## rhodium tin iridium oxide RhSnIrO6 (space group No. 102)
DFT (r2SCAN) results
n(Rh 4d) per atom summed over filled states: 7.1
normalized first moment of the occupied Rh 4d projected density of states about EF: -3.00 eV
n(Sn 5s) per atom summed over filled states: 0.6
normalized first moment of the occupied Sn 5s projected density of states about EF: -7.79 eV
n(Sn 5p) per atom summed over filled states: 0.8
normalized first moment of the occupied Sn 5p projected density of states about EF: -5.86 eV

## SrAu2GaSn (space group I-4m2)
DFT (r2SCAN) results
n(Au 5d) per atom summed over filled states: 9.7
normalized first moment of the occupied Au 5d projected density of states about EF: -4.97 eV
n(Ga 4s) per atom summed over filled states: 1.5
normalized first moment of the occupied Ga 4s projected density of states about EF: -5.96 eV
n(Ga 4p) per atom summed over filled states: 2.4
normalized first moment of the occupied Ga 4p projected density of states about EF: -3.27 eV

## LaRhCuGaSn (space group No. 129)
DFT (r2SCAN) results
n(Sn 5s) per atom summed over filled states: 1.4
normalized first moment of the occupied Sn 5s projected density of states about EF: -7.62 eV
n(Sn 5p) per atom summed over filled states: 3.0
normalized first moment of the occupied Sn 5p projected density of states about EF: -2.49 eV

## C15H12ClNO2 (space group No. 5)
r2SCAN+rVV10 results
n(C 2p) per atom summed over filled states: 2.7
mean energy of the filled carbon 2p states measured from the valence band edge: -4.71 eV
n(H 1s) per atom summed over filled states: 0.7
mean energy of the filled hydrogen 1s states measured from the valence band edge: -5.52 eV
n(O 2p) per atom summed over filled states: 4.5
mean energy of the filled oxygen 2p states measured from the valence band edge: -3.67 eV

## HfTaMo14 intermetallic (space group No. 65)
DFT (r2SCAN) results
n(Hf 5d) per atom summed over filled states: 3.1
normalized first moment of the occupied Hf 5d projected density of states about EF: -2.31 eV
n(Ta 5d) per atom summed over filled states: 3.9
normalized first moment of the occupied Ta 5d projected density of states about EF: -2.46 eV
n(Mo 4d) per atom summed over filled states: 5.2
normalized first moment of the occupied Mo 4d projected density of states about EF: -2.72 eV

## potassium hexafluoroaurate (KAuF6) (space group No. 166)
DFT (r2SCAN) results
n(K 3p) per atom summed over filled states: 6.0
mean energy of the filled potassium 3p states measured from the valence band edge: -9.36 eV
n(Au 5d) per atom summed over filled states: 7.9
mean energy of the filled gold 5d states measured from the valence band edge: -5.01 eV
n(F 2p) per atom summed over filled states: 5.5
mean energy of the filled fluorine 2p states measured from the valence band edge: -2.02 eV

## La2NiPdN (space group P4/mmm)
DFT (r2SCAN) results
n(La 5d) per atom summed over filled states: 1.9
normalized first moment of the occupied La 5d projected density of states about EF: -2.57 eV
n(La 4f) per atom summed over filled states: 0.2
normalized first moment of the occupied La 4f projected density of states about EF: -2.34 eV
n(Ni 3d) per atom summed over filled states: 8.6
normalized first moment of the occupied Ni 3d projected density of states about EF: -2.18 eV

## Na3Fe(BO3)(PO4) (space group No. 11)
r2SCAN+U results
n(Fe 3d) per atom summed over filled states: 5.6
mean energy of the filled iron 3d states measured from the valence band edge: -6.14 eV
n(B 2p) per atom summed over filled states: 1.1
mean energy of the filled boron 2p states measured from the valence band edge: -3.93 eV
n(P 3p) per atom summed over filled states: 1.1
mean energy of the filled phosphorus 3p states measured from the valence band edge: -5.95 eV

## MgPt4CuGa2 intermetallic (space group No. 166)
DFT (r2SCAN) results
n(Pt 5d) per atom summed over filled states: 9.2
normalized first moment of the occupied Pt 5d projected density of states about EF: -3.75 eV
n(Cu 3d) per atom summed over filled states: 9.7
normalized first moment of the occupied Cu 3d projected density of states about EF: -2.70 eV
n(Ga 4s) per atom summed over filled states: 1.2
normalized first moment of the occupied Ga 4s projected density of states about EF: -7.98 eV

## Ba2SrPd4Bi3 intermetallic (space group No. 115)
r2SCAN+rVV10 results
n(Ba 5p) per atom summed over filled states: 6.0
normalized first moment of the occupied Ba 5p projected density of states about EF: -13.85 eV
n(Pd 4d) per atom summed over filled states: 9.5
normalized first moment of the occupied Pd 4d projected density of states about EF: -2.84 eV
n(Bi 6s) per atom summed over filled states: 1.8
normalized first moment of the occupied Bi 6s projected density of states about EF: -11.09 eV

## BaCa2CdS4 (space group Cmcm)
r2SCAN+rVV10 results
n(Ba 5p) per atom summed over filled states: 6.0
mean energy of the filled barium 5p states measured from the valence band edge: -12.14 eV
n(Cd 4d) per atom summed over filled states: 10
mean energy of the filled cadmium 4d states measured from the valence band edge: -8.00 eV
n(S 3p) per atom summed over filled states: 5.4
mean energy of the filled sulfur 3p states measured from the valence band edge: -1.53 eV

## La3Ga2Sn2 intermetallic (space group No. 71)
DFT (r2SCAN) results
n(La 5d) per atom summed over filled states: 2.1
normalized first moment of the occupied La 5d projected density of states about EF: -1.64 eV
n(La 4f) per atom summed over filled states: 0.1
normalized first moment of the occupied La 4f projected density of states about EF: -1.45 eV
n(Ga 4s) per atom summed over filled states: 1.0
normalized first moment of the occupied Ga 4s projected density of states about EF: -6.82 eV

## La8Ru2Ir3 intermetallic (space group No. 12)
DFT (r2SCAN) results
n(Ir 5d) per atom summed over filled states: 8.0
normalized first moment of the occupied Ir 5d projected density of states about EF: -2.60 eV

## Ba2Pt2Al (space group R-3m)
r2SCAN+rVV10 results
n(Ba 5p) per atom summed over filled states: 6.0
normalized first moment of the occupied Ba 5p projected density of states about EF: -14.12 eV
n(Pt 5d) per atom summed over filled states: 9.2
normalized first moment of the occupied Pt 5d projected density of states about EF: -3.39 eV
n(Al 3p) per atom summed over filled states: 2.3
normalized first moment of the occupied Al 3p projected density of states about EF: -3.61 eV

## CoTi2O2(PO4)2 (space group No. 14)
r2SCAN+U results
n(Co 3d) per atom summed over filled states: 7.2
mean energy of the filled cobalt 3d states measured from the valence band edge: -2.25 eV
n(Ti 3d) per atom summed over filled states: 1.9
mean energy of the filled titanium 3d states measured from the valence band edge: -3.69 eV
n(P 3p) per atom summed over filled states: 1.0
mean energy of the filled phosphorus 3p states measured from the valence band edge: -5.93 eV

## Hf6AgAs2 (space group P-62m)
DFT (r2SCAN) results
n(Hf 5d) per atom summed over filled states: 3.1
normalized first moment of the occupied Hf 5d projected density of states about EF: -1.97 eV
n(Ag 4d) per atom summed over filled states: 9.5
normalized first moment of the occupied Ag 4d projected density of states about EF: -6.34 eV
n(As 4s) per atom summed over filled states: 1.5
normalized first moment of the occupied As 4s projected density of states about EF: -12.04 eV

## Sc2Rh2Zn intermetallic (space group No. 71)
DFT (r2SCAN) results
n(Sc 3d) per atom summed over filled states: 1.8
normalized first moment of the occupied Sc 3d projected density of states about EF: -2.32 eV
n(Rh 4d) per atom summed over filled states: 8.6
normalized first moment of the occupied Rh 4d projected density of states about EF: -2.60 eV
n(Zn 3d) per atom summed over filled states: 9.9
normalized first moment of the occupied Zn 3d projected density of states about EF: -7.25 eV

## strontium iron ruthenium oxide Sr2FeRuO6 (space group No. 225)
r2SCAN+U results
n(Fe 3d) per atom summed over filled states: 5.6
mean energy of the filled iron 3d states measured from the valence band edge: -5.99 eV
n(Ru 4d) per atom summed over filled states: 5.5
mean energy of the filled ruthenium 4d states measured from the valence band edge: -4.33 eV
n(O 2p) per atom summed over filled states: 5.1
mean energy of the filled oxygen 2p states measured from the valence band edge: -2.90 eV

## Sc4RhPt3 intermetallic (space group No. 123)
DFT (r2SCAN) results
n(Sc 3d) per atom summed over filled states: 1.8
normalized first moment of the occupied Sc 3d projected density of states about EF: -3.03 eV
n(Rh 4d) per atom summed over filled states: 8.5
normalized first moment of the occupied Rh 4d projected density of states about EF: -2.72 eV
n(Pt 5d) per atom summed over filled states: 9.0
normalized first moment of the occupied Pt 5d projected density of states about EF: -3.93 eV

## calcium actinium silver telluride CaAcAgTe3 (space group No. 11)
r2SCAN+rVV10 results
n(Ag 4d) per atom summed over filled states: 9.9
mean energy of the filled silver 4d states measured from the valence band edge: -4.16 eV
n(Ac 6d) per atom summed over filled states: 1.9
n(Ac 5f) per atom summed over filled states: 0.5
mean energy of the filled actinium 5f states measured from the valence band edge: -2.79 eV
n(Te 5s) per atom summed over filled states: 1.7

## CoCrS3 (space group P21/m)
DFT (r2SCAN) results
n(Co 3d) per atom summed over filled states: 7.7
mean energy of the filled cobalt 3d states measured from the valence band edge: -2.07 eV
n(Cr 3d) per atom summed over filled states: 4.8
mean energy of the filled chromium 3d states measured from the valence band edge: -2.32 eV
n(S 3p) per atom summed over filled states: 4.6
mean energy of the filled sulfur 3p states measured from the valence band edge: -3.67 eV

## vacancy-ordered double perovskite rubidium hexachlorozirconate (space group No. 225)
r2SCAN+rVV10 results
n(Rb 4p) per atom summed over filled states: 6.0
mean energy of the filled rubidium 4p states measured from the valence band edge: -8.53 eV
n(Zr 4d) per atom summed over filled states: 2.4
n(Cl 3p) per atom summed over filled states: 5.5
mean energy of the filled chlorine 3p states measured from the valence band edge: -1.31 eV

## iron nickel germanide Fe6NiGe (space group No. 12)
DFT (r2SCAN) results
n(Ge 4p) per atom summed over filled states: 3.4
normalized first moment of the occupied Ge 4p projected density of states about EF: -4.68 eV

## AgCoIO6 (space group No. 5)
DFT (r2SCAN) results
n(Ag 4d) per atom summed over filled states: 9.5
mean energy of the filled silver 4d states measured from the valence band edge: -2.54 eV
n(Co 3d) per atom summed over filled states: 7.1
mean energy of the filled cobalt 3d states measured from the valence band edge: -1.92 eV
n(I 5p) per atom summed over filled states: 1.5
mean energy of the filled iodine 5p states measured from the valence band edge: -7.21 eV